DFT results

formula; space group; system; theory; remark; result
Ga2V2O7; C2/m; (110) surface, 4.9 Å film; HISS; doubtful: the cells may be in different spin or electronic states, so their differences needn't come from the stated change; ionization energy 7.2 eV
RuCoNiAl; -; (100) film, about 7 Å thick, with Ir for the outermost Al; DFT-PBEsol; -; "mean NN distance 2.480 Å; vertical distance between the top and bottom atoms 5.389 Å; nearest-neighbour distance from a substitution site to the rest of the slab 2.471 Å"